First-principles data

crystal	system	method	remark	removal energy of the most easily removed site found, with surface species providing any ligands [eV]
initially clean Al(100) after adsorption of 9.4 Br atoms per nm²	removal of one surface atom as AlBr3(g), surface area of 1.27 nm² per cell	RPBE//r2SCAN+rVV10	not checked against measurements; a rebuilt layer, which a real surface needn't reach; an upper bound	-0.14
4H-SiC(000-1):H (1 ML H on the top C layer) after substitution of 6.1 H nm⁻² by Cl	removal of one surface atom as SiCl4(g), surface area of 0.98 nm² per cell	HSE06//r2SCAN+rVV10	not checked against measurements; an upper bound; on the hexagonally stacked one of this polytype's two terraces	2.89
TiO2-terminated (001) surface of tetragonal SrTiO3, bare before adsorbing 9.9 HCl per nm²	removal of one surface atom as TiCl4(g), surface area of 1.21 nm² per cell	RPBE//r2SCAN+rVV10	not checked against measurements; a rebuilt layer, which a real surface needn't reach; an upper bound	1.06
initially bare hexagonal La2O3(0001), after replacing 3.3 O per nm² by 2 Br each	removal of one surface atom as LaBr3(g), 1.20 nm² cell	r2SCAN+rVV10	not checked against measurements; a rebuilt layer, which a real surface needn't reach; an upper bound	6.39